Simulation summary

- Si2Ti in Fddd, #70, interstitial O atom, preferred site, O from H2O with H2 evolution: PBEsol on rescaled r²SCAN geometries (remark: not checked against measurements) solution energy (without zero-point energy) 1.60 eV, solution energy (with zero-point energy from r2SCAN) 1.38 eV
- amorphous Al3O3N, one Ar atom, at one cell's lowest site, centred 2.14 Å from the nearest atom of the undisturbed glass, closest contact Ar to Al 2.49 Å: r²SCAN on r²SCAN+rVV10 geometries (remark: not checked against measurements; a learned potential made the glass; bonds of the glass change) solution energy (from the free gas, negative if bound) 2.58 eV